{"compound": "antipolar Pbca ZrO2 (001) slab in vacuum (6 cation layers)", "system": "indexed on a 10.1 × 5.3 × 5.1 Å cell, bare, doped with 1 La for Zr and 1 interstitial H per 53 Å² cell, dopants in the middle layers", "method": "r2SCAN+rVV10", "remark": "not checked against measurements; includes a rearrangement of a face", "solution energy (taking up hexagonal La2O3 and H2O and giving off monoclinic ZrO2) [eV per La]": 0.316, "magnitude of the change on doping in the vacuum-level step [eV]": 0.48}